{"formula": "Al3OF7", "sg": "Pmn21, No. 31", "xc": "r2SCAN", "formation energy [eV per atom]": -3.7}
{"formula": "Ga3VO6", "sg": "R-3, No. 148", "xc": "r2SCAN+U", "formation energy [eV per atom]": -2.2}
{"formula": "YNbF6", "sg": "P42/mcm, No. 132", "xc": "r2SCAN", "formation energy [eV per atom]": -3.7}
{"formula": "ZrMo2O7", "sg": "P-1, No. 2", "xc": "r2SCAN+rVV10", "formation energy [eV per atom]": -2.6}
{"formula": "V3Se5", "sg": "C2/m, No. 12", "xc": "r2SCAN+rVV10", "formation energy [eV per atom]": -1.0}
{"formula": "LaCr3As3", "sg": "P1", "xc": "r2SCAN+rVV10", "formation energy [eV per atom]": -0.6}
{"formula": "LaScHfO5", "sg": "Pnma", "xc": "r2SCAN", "formation energy [eV per atom]": -3.8}
{"formula": "Lu2Zn2O5", "sg": "P21/c, No. 14", "xc": "r2SCAN", "formation energy [eV per atom]": -2.8}
{"formula": "CuAlNF", "sg": "I-42d, No. 122", "xc": "r2SCAN", "formation energy [eV per atom]": -1.1}
{"formula": "LaHf3As4", "sg": "Pbam, No. 55", "xc": "r2SCAN+rVV10", "formation energy [eV per atom]": -1.3}
{"formula": "WSeF2", "sg": "P4/mbm, No. 127", "xc": "r2SCAN+U+rVV10", "formation energy [eV per atom]": -1.5}
{"formula": "Al2N", "sg": "I41/amd, No. 141", "xc": "r2SCAN", "formation energy [eV per atom]": -0.7}
{"formula": "HfTiMnNiSi2", "sg": "P21/m, No. 11", "xc": "optB88-vdW", "formation energy [eV per atom]": -0.7}
{"formula": "TaZn", "sg": "Pnma", "xc": "r2SCAN", "formation energy [eV per atom]": 0.0}
{"formula": "Ga2RuO6", "sg": "Pna21, No. 33", "xc": "HSE06", "formation energy [eV per atom]": -1.3}
{"formula": "Hf2CO2", "sg": "Pmn21", "xc": "r2SCAN+rVV10", "formation energy [eV per atom]": -2.7}
{"formula": "InHf3N5", "sg": "P-1", "xc": "r2SCAN", "formation energy [eV per atom]": -1.4}
{"formula": "Ni2Pd6Sb", "sg": "Immm", "xc": "r2SCAN", "formation energy [eV per atom]": -0.1}
{"formula": "LaAu3C3", "sg": "P21/m, No. 11", "xc": "r2SCAN", "formation energy [eV per atom]": -0.4}
{"formula": "LaCd2", "sg": "P6/mmm, No. 191", "xc": "r2SCAN", "formation energy [eV per atom]": -0.4}
{"formula": "CrRhSn2", "sg": "Amm2, No. 38", "xc": "r2SCAN", "formation energy [eV per atom]": -0.3}
{"formula": "WO3", "sg": "R3c, No. 161", "xc": "r2SCAN+rVV10", "formation energy [eV per atom]": -2.3, "observed": "WO3 (P21/c): formation enthalpy -201.45 kcal/mol, or -2.1839 eV/atom (298 K, yellow form)"}
{"formula": "Co2VGe", "sg": "Fm-3m", "xc": "r2SCAN", "formation energy [eV per atom]": -0.2}
{"formula": "Ag2BiGeO5", "sg": "P21/c, No. 14", "xc": "r2SCAN+rVV10", "formation energy [eV per atom]": -1.0}
{"formula": "Si5O6N4H4", "sg": "I-4, No. 82", "xc": "r2SCAN+rVV10", "formation energy [eV per atom]": -1.8}
{"formula": "FeCo3", "sg": "P4/mmm, No. 123", "xc": "r2SCAN", "formation energy [eV per atom]": -0.1}
{"formula": "NbMn3Ir5", "sg": "R3", "xc": "r2SCAN", "formation energy [eV per atom]": -0.3}
{"formula": "GeP2", "sg": "Pnma", "xc": "r2SCAN", "formation energy [eV per atom]": 0.0}
{"formula": "IrSbTe4", "sg": "Pca21", "xc": "r2SCAN+rVV10", "formation energy [eV per atom]": -0.2}
{"formula": "Bi2ZrO5", "sg": "P21/c, No. 14", "xc": "r2SCAN+rVV10", "formation energy [eV per atom]": -2.2}
{"formula": "Mg4VO5", "sg": "I4/mmm, No. 139", "xc": "r2SCAN+U", "formation energy [eV per atom]": -2.9}
{"formula": "PdGeO4", "sg": "P2/m, No. 10", "xc": "r2SCAN", "formation energy [eV per atom]": -1.1}